| Crystal | System | Functional | Remark | d(Co–P) at the transition state for the bond being cleaved [Å] | abs(ν_imag) at the TS, rigid slab [cm⁻¹] | Bader charge on the adsorbate in the transition state (net) [e] | E_ZPE(TS) − E_ZPE(IS) [eV] |
|---|---|---|---|---|---|---|---|
| loss of PF₃ from adsorbed CoH(PF₃)₄, giving CoH(PF₃)₃* and PF₃*, on Si-terminated CoSi₂(111) already carrying 4.0 CH₃ per nm² | supercell area of 1.49 nm² | rev-vdW-DF2 | the barrier may be too high, as the path starts above the reactants' lowest state; the layer rearranges into a higher form than its reference, and a lower one may exist | 3.36 | 36 | -0.69 | -0.12 |